First-principles data

Q: What does BEEF-vdW give for Zr3NiCu2Al3 (space group P-62m) (remark: doubtful: it includes the strain energy of another functional's geometry)?
A: The formation enthalpy is -0.51 eV atom⁻¹.

Task: estimate the PET-MAD-S 1.6 (machine-learned potential) result for IrRhSn (space group Pnma).
Answer: formation enthalpy -0.18 eV atom⁻¹

Q: What does BEEF-vdW give for Mn₈In (space group I4/mmm) (remark: doubtful: it includes the strain energy of another functional's geometry)?
A: The formation enthalpy is 0.22 eV atom⁻¹.

Task: estimate the LAK result for La₃NiIr₂Zn₃ (space group P6̄2m) (remark: doubtful: it includes the strain energy of another functional's geometry).
Answer: formation enthalpy -0.58 eV atom⁻¹